DFT results

Within HSE06+D3(BJ), ordered In₀.₇₅Ga₀.₂₅Sb [P-43m, no. 215] (remark: doubtful: it includes the strain energy of another functional's geometry) is found to have an energy of mixing ΔE_mix (reference states: InSb and GaSb, both in space group F-43m) of 10.80 meV atom⁻¹.
Within DFT-LDA, CuAu-ordered In₀.₅Ga₀.₅Sb is found to have an energy of mixing ΔE_mix (reference states: InSb and GaSb, both in space group F-43m) of 14.78 meV atom⁻¹.